Calculated properties

[PBEsol] Ba4Zn2O (P4/nmm): bulk modulus B = 24 GPa
[r2SCAN] HfTh6CeO16 (C2), without spin polarization: formation energy from the elements = -4.04 eV per atom
[HSE06] NaHfO5As (Pna2_1): computed minimum direct band gap = 5.48 eV, bandgap calculated with spin–orbit coupling (SOC) = 5.48 eV
[r2SCAN] (010) Al4ZnBePtIr5 surface (Imm2): molecular H2O adsorption energy (DFT, r2SCAN) = -0.50 eV
[the study of a defect (r²SCAN+rVV10, along one configuration coordinate)] IrSbO3 (R-3), Sn on Sb's site: RT width of the acceptor PL band = 0.15 eV
[r²SCAN+rVV10] (211) NaNO3 surface (P4_332): specific surface energy = 0.19 J/m2
[r²SCAN+rVV10] Cd3BaS4 (P3_121): average volume per atom = 26.8 Å3/atom
[r2SCAN] SnSr2O4 (Pbam): density = 5.73 g/cc, energy above the convex hull of competing phases = 36 meV atom⁻¹, cohesive energy per atom = 5.21 eV per atom
[r2SCAN] Re3MnIr4 (Pmm2): shear elastic modulus = 202 GPa, elastic modulus = 507 GPa
[r²SCAN+rVV10] CsAg2I3 (P-4m2): hydrogenic acceptor level depth E_A − E_V = 349.41 meV, effective Bohr radius of a hydrogenic acceptor = 3.4 Å, hydrogenic donor binding energy = 101.81 meV, effective donor Bohr radius a_D = 11.5 Å, effective static dielectric constant seen by a point charge = 6.5
[r²SCAN+U+rVV10] Cu3O4 (P-1): net spin moment = 0.00 Bohr magnetons per atom
[r2SCAN] SnNiLi (P2_1/m): bulk modulus B = 81 GPa
[r²SCAN+rVV10] Ac3BiO (Pm-3m), (310) surface: specific surface energy = 0.68 J/m2
[HSE06] Mn2Cr(BO3)3 (C2/c): computed minimum direct band gap = 2.79 eV, energy above the convex hull of competing phases = 10 meV atom⁻¹
[r2SCAN] Hf17Ge18 (Cmcm): formation energy from the elements = -0.65 eV per atom
[r²SCAN+rVV10] FeSb2Se4 (C2/m): shear elastic modulus = 11 GPa, elastic modulus = 30 GPa
[an optimally tuned hybrid (PBE-based, with a spin-orbit correction)] BiRaCsTeO6 (P4_2/mmc): computed optimally tuned hybrid-functional separation between the lowest direct gap and the fundamental gap = 0.78 eV
[HSE06] ordered LiGa0.8Al2.2O2N2 (Pmc2_1): formation energy from the elements = -1.95 eV per atom
[r²SCAN+rVV10] NaBiSn3(PO4)6 (R3): bulk modulus B = 67 GPa
[r2SCAN] (101) ordered Ba2Ge0.5Si0.5 surface (P4/mmm) (remark: on (101), with the saddle 0.01 eV below the gas): E_a(NH3(g) dissociative adsorption, r2SCAN) = 0.00 eV
[r2SCAN] V7LiO16 (Pm): formation energy from the elements = -2.54 eV per atom
[r2SCAN] Ir2MnHf (Fm-3m): formation energy from the elements = -0.82 eV per atom
[the study of adsorption in BEEF-vdW (on RPBE's structures)] (112) Cd2PdMg surface (I4/mmm), slab: large: Bayesian error estimate σ for the adsorption energy of hydrogen (BEEF-vdW) = 0.09 eV, standard deviation σ_BEEF of the binding energy of adsorbed CO = 0.15 eV, BEEF-vdW error estimate for the adsorption energy of H relative to that of CO = 0.09 eV
[r²SCAN+rVV10] Sn2GeN4 (Fd-3m): net spin moment = 0.00 Bohr magnetons per atom
[r²SCAN+rVV10] Sc2CsSb2 (I4/mmm): formation energy from the elements = -0.88 eV per atom
[r2SCAN] In5Ga2N7 (P21): average volume per atom = 14.2 Å3/atom
[r2SCAN] RuNiLa2Ge2 (P-4m2): shear elastic modulus = 30 GPa, elastic modulus = 78 GPa
[r2SCAN] Sn8In2Cd10Li19SbS39 (P1): density = 3.47 g/cc, cohesive energy per atom = 3.38 eV per atom
[r2SCAN] Zr15GeO32 (P1): bulk modulus B = 200 GPa
[r2SCAN] GaAuMg (F-43m): density = 8.13 g/cc, cohesive energy per atom = 3.08 eV per atom, DOS at the Fermi level = 0.373 per eV per atom
[r²SCAN+D4] Bi3Rh2I2 (R-3m): average volume per atom = 30.0 Å3/atom
[r2SCAN] BeZnS2 (R3m): density = 3.38 g/cc, energy above the convex hull of competing phases = 50 meV atom⁻¹, cohesive energy per atom = 3.83 eV per atom